First-principles data

Cs2PdAs2 (Cmcm), at 300 K by r2SCAN+rVV10 -> frequency below which heat is carried in 100 nm grains (50%) 31 cm-1, frequency below which heat is carried in 100 nm grains (90%) 69 cm-1
Al4MnZnSe8 (C2, monoclinic), at T = 300 K by r2SCAN -> frequency below which heat is carried in 100 nm grains (50%) 50 cm-1, frequency below which heat is carried in 100 nm grains (90%) 110 cm-1
rubidium cadmium tribromide (Pnma, orthorhombic), at T = 300 K by r2SCAN+rVV10 -> frequency below which heat is carried in 100 nm grains (50%) 30 cm-1, frequency below which heat is carried in 100 nm grains (90%) 84 cm-1
CuSnF6 (P-1), at 300 K by r2SCAN -> frequency below which heat is carried in 100 nm grains (50%) 64 cm-1, frequency below which heat is carried in 100 nm grains (90%) 224 cm-1
PtP2S6 (R3), at 600 K by r2SCAN+rVV10 -> frequency below which heat is carried in 100 nm grains (50%) 55 cm-1, frequency below which heat is carried in 100 nm grains (90%) 97 cm-1
CrO(OH) (Pmn21), at 600 K by r2SCAN+U -> frequency below which heat is carried in 100 nm grains (50%) 167 cm-1, frequency below which heat is carried in 100 nm grains (90%) 276 cm-1
Tl6TeO12 (R-3, rhombohedral), at T = 600 K by r2SCAN -> frequency below which heat is carried in 100 nm grains (50%) 45 cm-1, frequency below which heat is carried in 100 nm grains (90%) 352 cm-1
PtSnS4 (C2/m), at 600 K by r2SCAN+rVV10 -> frequency below which heat is carried in 100 nm grains (50%) 81 cm-1, frequency below which heat is carried in 100 nm grains (90%) 137 cm-1
RhGaMgO4 (Imma, orthorhombic), at T = 300 K by r2SCAN -> frequency below which heat is carried in 100 nm grains (50%) 129 cm-1, frequency below which heat is carried in 100 nm grains (90%) 275 cm-1
HfCoLa2O6 (P21/c, monoclinic), at T = 300 K by r2SCAN+U -> frequency below which heat is carried in 100 nm grains (50%) 62 cm-1, frequency below which heat is carried in 100 nm grains (90%) 220 cm-1
GaCuTeSe (Cc, monoclinic), at T = 600 K by r2SCAN+rVV10 -> frequency below which heat is carried in 100 nm grains (50%) 45 cm-1, frequency below which heat is carried in 100 nm grains (90%) 97 cm-1
AuCsPSeS2 (C2/m, monoclinic), at T = 300 K by r2SCAN+rVV10 -> frequency below which heat is carried in 100 nm grains (50%) 28 cm-1, frequency below which heat is carried in 100 nm grains (90%) 72 cm-1
SrZrSe3 (Pnma), at 300 K by r2SCAN+rVV10 -> frequency below which heat is carried in 100 nm grains (50%) 60 cm-1, frequency below which heat is carried in 100 nm grains (90%) 160 cm-1
Ga2SbP (P-4m2), at 300 K by r2SCAN+rVV10 -> frequency below which heat is carried in 100 nm grains (50%) 68 cm-1, frequency below which heat is carried in 100 nm grains (90%) 151 cm-1
W2CrAlO8 (P2/c, monoclinic), at T = 600 K by r2SCAN+U -> frequency below which heat is carried in 100 nm grains (50%) 83 cm-1, frequency below which heat is carried in 100 nm grains (90%) 306 cm-1
Ge2SiAs3 (C2/m), at 600 K by r2SCAN+rVV10 -> frequency below which heat is carried in 100 nm grains (50%) 64 cm-1, frequency below which heat is carried in 100 nm grains (90%) 121 cm-1
GaInMnS4 (R3m, rhombohedral), at T = 600 K by r2SCAN+rVV10 -> frequency below which heat is carried in 100 nm grains (50%) 62 cm-1, frequency below which heat is carried in 100 nm grains (90%) 120 cm-1
GaMnSe3 (Pnma, orthorhombic), at T = 300 K by r2SCAN -> frequency below which heat is carried in 100 nm grains (50%) 51 cm-1, frequency below which heat is carried in 100 nm grains (90%) 99 cm-1
MgBaSe2 (Pnma, orthorhombic), at T = 300 K by r2SCAN+rVV10 -> frequency below which heat is carried in 100 nm grains (50%) 52 cm-1, frequency below which heat is carried in 100 nm grains (90%) 128 cm-1
nickel(II) metavanadate (C2/c, monoclinic), at T = 600 K by r2SCAN+U -> frequency below which heat is carried in 100 nm grains (50%) 103 cm-1, frequency below which heat is carried in 100 nm grains (90%) 761 cm-1
MnZn2S3 (Cc, monoclinic), at T = 300 K by r2SCAN -> frequency below which heat is carried in 100 nm grains (50%) 64 cm-1, frequency below which heat is carried in 100 nm grains (90%) 136 cm-1
CsCdP3O9 (Pnma), at 300 K by r2SCAN -> frequency below which heat is carried in 100 nm grains (50%) 38 cm-1, frequency below which heat is carried in 100 nm grains (90%) 335 cm-1
Ho(TeO3)Cl (Pnma), at 600 K by r2SCAN -> frequency below which heat is carried in 100 nm grains (50%) 43 cm-1, frequency below which heat is carried in 100 nm grains (90%) 236 cm-1
BaGeB2O6 (R-3, rhombohedral), at T = 300 K by r2SCAN -> frequency below which heat is carried in 100 nm grains (50%) 86 cm-1, frequency below which heat is carried in 100 nm grains (90%) 267 cm-1